Simulation summary

1. Ca2ScTaO6 (space group P4/mmm): MACE-MPA-0 (machine-learned potential) C44 69.47 GPa, Poisson's ratio νH in the Hill approximation 0.271, longitudinal sound velocity vl (polycrystalline) 7.317 km s⁻¹, polycrystalline transverse sound velocity 4.100 km s⁻¹, θD from the mean sound velocity 574.6 K
2. MgNbVO2F8 (space group Cm): DD-PBE0 computed minimum direct energy gap 7.623 eV
3. Co2LiSn (space group Fm-3m): r2SCAN+SOC near-Fermi-level density of states (DOS, window half-width ≈ 0.2 eV) 0.493 states/eV per atom
4. MgZn3STe3 (space group Pmm2): SevenNet-0 (machine-learned potential) V/N 27.9 Å³/atom
5. Au3AlRh2S6 (space group C2/m): PBEsol directionally averaged hole effective mass (harmonic mean) 0.721 mₑ, G_Hill 34.31 GPa, E_VRH 93.03 GPa, max. Γ phonon freq. (computed cell) 445.1 1/cm, mixing energy relative to AuRhS2 and AuAlS2 in the R-3m structure -30.39 meV per atom, Poisson's ratio νH in the Hill approximation 0.356
6. MgTiCu4In2 (space group P4/mmm): LDA near-Fermi-level density of states (DOS, window half-width ≈ 0.2 eV) 0.350 states/eV per atom
7. Cs6Au2IBr3 (space group C2): HSE06 max. Γ phonon freq. (computed cell) 75.86 1/cm, mixing energy relative to Cs3AuI2 and Cs3AuBr2 in the Immm structure 2.189 meV per atom
8. HfSeH2 (space group R3m): optB88-vdW ΔHf -0.81 eV per atom
9. CsRbSr2As2 (space group P4mm): vdW-DF3-opt1 CBM effective mass 0.22 mₑ
10. Cu2AgAl3O6 (space group C2/m): PBEsol V/N 10.3 Å³/atom
11. Sc2Co5NiB4 (space group Cmmm): HSE06 computed energy band gap 0.00 eV
12. LaLu3Se4F4 (space group Imm2), on the lattice of LaLu3S4F4: DD-PBE0+SOC computed energy band gap 2.52 eV
13. LiAgAl2Te4 (space group I-4): PBEsol directionally averaged hole effective mass (harmonic mean) 0.375 mₑ, G_Hill 14.90 GPa, E_VRH 39.59 GPa, C11 52.05 GPa, C12 30.31 GPa
14. GaAlN2 (space group P4/nmm), at 4 GPa: HSE06+BSE n(589 nm) with excitonic effects 2.458
15. CaScTiPt2 (space group I-4m2): r²SCAN ρ × λ parallel to the c axis 16.39 10⁻¹⁶ Ω m²
16. Ca4AuZn (space group P4/mmm): optB88-vdW ΔHf -0.43 eV per atom